Q: What does DFT (PBEsol) give for polar orthorhombic (Pca21) ZrO2 with Gd on 6.25% of the cation sites and compensating vacancies on 1.56% of the O sites ((111) film at -1% biaxial strain, one quasi-random Zr30Gd2O63 cell, uniform polarization reversal with the polar and spacer layers swapping roles) (remark: the same calculation in r2SCAN+rVV10 missed its lab check; real films switch at far lower fields)?
A: The homogeneous-switching coercive field from the path's steepest slope, forward is 5.2 MV/cm and the intrinsic coercive field from the maximum slope of the switching path, backward is 4.2 MV/cm.

Q: What does r2SCAN meta-GGA give for polar orthorhombic (Pca21) ZrO2 with Sr on 3.12% of the cation sites and compensating vacancies on 1.56% of the O sites ((111) film at 0% biaxial strain, one quasi-random Zr31SrO63 cell, uniform polarization reversal with oxygen crossing the cation planes, through Pbcm) (remark: the same calculation in r2SCAN+rVV10 missed its lab check; real films switch at far lower fields)?
A: The homogeneous-switching coercive field from the path's steepest slope, forward is 16.1 MV/cm and the intrinsic coercive field from the maximum slope of the switching path, backward is 15.1 MV/cm.

Q: What does DFT-LDA give for wz-GaN:Mg,Hf with 4.17% Mg and 4.17% Hf as percentages of all cation sites (no applied stress, one quasirandom Ga44Mg2Hf2N48 supercell, single-domain homogeneous reversal by way of the h-BN-type structure) (remark: the same calculation in r2SCAN+rVV10 missed its lab check; real films switch at far lower fields)?
A: The homogeneous-switching coercive field from the path's steepest slope, forward is 36.4 MV/cm and the intrinsic coercive field from the maximum slope of the switching path, backward is 35.4 MV/cm.

Task: estimate the DFT (PBEsol) result for polar orthorhombic (Pca21) ZrO2 with Al on 3.12% of the cation sites, Sc on 3.12% of the cation sites and compensating vacancies on 1.56% of the O sites (stress-free, one quasi-random Zr30AlScO63 cell, uniform polarization reversal through the tetragonal structure) (remark: the same calculation in r2SCAN+rVV10 missed its lab check; real films switch at far lower fields).
Answer: homogeneous-switching coercive field from the path's steepest slope, forward 7.5 MV/cm and intrinsic coercive field from the maximum slope of the switching path, backward 5.1 MV/cm